Compound, Case, Functional, Remark, Result
corundum (aluminum oxide), "complex of Si at the Al position and Zn at the Al position, charge-state-specific ground-state geometry", HSE06, the pair may not be bound; not checked against measurements, "lowest principal value of the elastic dipole (positive if it expands the crystal) (charge -2, Fermi level at the valence band top) 9.1 eV; middle principal value of the elastic dipole (positive if it expands the crystal) (charge -2, Fermi level at the valence band top) 31.0 eV; highest principal value of the elastic dipole (positive if it expands the crystal) (charge -2, Fermi level at the valence band top) 34.5 eV"
a-InZnO (In:Zn = 1:5), "O atom (bonded to 1 In and 3 Zn; 3.01 Å from the defect) at interstitial H (charge -1; as a hydroxyl; nearest metals Zn at 2.4 Å, Zn at 2.4 Å, Zn at 2.5 Å, Zn at 2.6 Å and Zn at 2.6 Å)", r2SCAN, "not checked against measurements; a learned potential made the glass; it may ionize in a larger cell; metals trap two of the electrons, and in HSE06 such forms are almost never as stable as charge +1; includes a lasting rearrangement of the glass; without the cell's charged background, about 0.2 eV higher per unit of positive charge; with the core hole its sign may differ", initial-state O 1s binding-energy shift (relative to its element's mean in the defect-free film) 0.34 eV; initial-state O 1s binding-energy shift (relative to the same atom without the defect) 0.08 eV
a-InGaZnO₄ surface at a coverage of 6.9 OH/nm², "band of the O-H stretch of hydrogen-bonded OH bonded to Ga and In (one mode per cell) at the reacting site after the step O-SiH3* + H2O → O-SiH2(OH)* + H2 (earlier: SiH3(NiPr2) binds at O-H and loses NiPr2 as HNiPr2), 1.2 nm² supercell", rev-vdW-DF2, "one small patch, and a learned potential made the glass; the product may have lower forms", mean length of the stretching bonds 1.004 Å
a-GaZnO (Ga:Zn = 1:1), "O atom (bonded to 1 Ga and 2 Zn; 3.28 Å from the defect) at an O vacancy holding one H (charge +1; as H on metal; the missing O was bonded to 1 Ga and 3 Zn; nearest metals Zn at 1.7 Å, Zn at 2.0 Å, Ga at 2.1 Å, Zn at 2.9 Å and Ga at 3.4 Å)", r2SCAN, "not checked against measurements; a learned potential made the glass; without the cell's charged background, about 0.2 eV higher per unit of positive charge; with the core hole its sign may differ", initial-state O 1s binding-energy shift (relative to its element's mean in the defect-free film) -0.19 eV; initial-state O 1s binding-energy shift (relative to the same atom without the defect) 0.21 eV
"gas-phase reaction Rh(EtCp)(CO)2 + NH₂ ⟶ Rh(cyclo[C(CHCH₃)CHCHCHCH])(CO)₂ + NH₃, an abstraction", -, PW6B95-D3(BJ)//ωB97X-D3(BJ), the same calculation in ωB97M-V missed its lab check on transition metals' reaction enthalpies, reaction enthalpy at 298 K -87.5 kJ/mol
(0001)-oriented β-Si₃N₄ with 6.0 OH and 6.0 NH surface species per nm², "band of the bend of OH bonded to Si (3 modes per cell) at the reacting site before the step O-H* + HfCl4 → O-HfCl3* + HCl, 1.5 nm² supercell", PBEsol, not checked against measurements, "infrared intensity (per cell, field normal to the surface) 78 km/mol"
N2 adsorbed on Rh(111) precovered with 1.9 (Cp) per nm², 1.57 nm² cell, optB88-vdW//rev-vdW-DF2, the same calculation in rev-vdW-DF2 missed its lab check on clean surfaces, adsorption energy (negative if bound) -0.64 eV
gas-phase protolysis Pt(CH3)2(cod) + CH3CH(CH3)OH → Pt(CH3CH(CH3)O)(CH3)(cod) + CH4, "cod: 1,5-cyclooctadiene", PBE0-D3(BJ)//ωB97X-D3(BJ), the same calculation in ωB97M-V missed its lab check on activation energies, "activation enthalpy at 298 K (from separated reactants, singlet path) 112.4 kJ/mol"
short-circuited Pt(111)/wurtzite Al₀.₆₇Sc₀.₃₃N(0001)/Pt(111) capacitor, "8 cation planes thick, ordered alloy with zigzag chains of the rarer cation, fcc Pt strained to fit the film, single domain, with 1/3 O added for each outermost cation at its top interface, polarized away from the top interface", PBEsol on r2SCAN+rVV10 geometries, not checked against measurements; an interface reacted; includes any change in the interface's reconstruction, "energy change from the stoichiometric interface (relative to O2 at 0 K, uncorrected) -3.01 eV per O added"
adsorbate-free β-Ga₂O₃(010), "Cl atom (in Cl2HSi; bonded to Si, and to Ga of the surface) of reacted SiHCl3 (split into Cl2HSi (on Ga and O) and Cl (on Ga)), adsorbate coverage of 0.73 per nm²", PBEsol ΔSCF on r2SCAN+rVV10 geometries, "its lab check passed, but had no case like this; the surface is metastable, as it has a lower form; other products may be lower", "core-level Cl 2p3/2 binding energy (from the vacuum level of the adsorbate-free surface, calibrated to one measured line) 206.54 eV"
amorphous oxide with a metal composition of In:Ga:Zn = 4:2:3, "In atom (neighbours O at 2.06, 2.07, 2.10, 2.15 and 2.34 Å; nearest metal Ga at 2.97 Å; 4.13 Å from the defect) at an O vacancy with one H 3.1 Å away (charge 0; as H on metal; the missing O was bonded to 1 In, 1 Ga and 2 Zn; the metals nearest to the vacant site are Zn at 1.9 Å, In at 2.2 Å, In at 2.4 Å, Ga at 2.7 Å and Ga at 3.4 Å)", r2SCAN, not checked against measurements; a learned potential made the glass; it may ionize in a larger cell; this method's Ga and In couplings were 30 to 70% too small in two measured radicals; the isotropic part lacks core polarization; this form is never the stable one in HSE06, isotropic ¹¹⁵In hyperfine coupling 133 MHz; principal ¹¹⁵In hyperfine value (smallest in size) 129 MHz; principal ¹¹⁵In hyperfine value (middle in size) 130 MHz; principal ¹¹⁵In hyperfine value (largest in size) 139 MHz
polar o-phase (Pca21) HfO₂ (111) film with 6 layers of metal ions and vacuum on both sides, "polar axis c, 1×2 cell, 2 OH⁻ on the positive face and 2 H⁺ on the negative face, doped with 1 Si for Hf per 90 Å² cell, dopants in the middle layers", LDA on r2SCAN+rVV10 geometries, not checked against measurements, solution energy (taking up α-cristobalite and giving off monoclinic HfO2) 1.768 eV per Si